With r2SCAN, we obtain for a neutral Ir monovacancy in Ir2PdZn4 (I4/mmm) (28-atom cell) a N(E) within ~0.4 eV of EF of 0.279 states/eV per atom.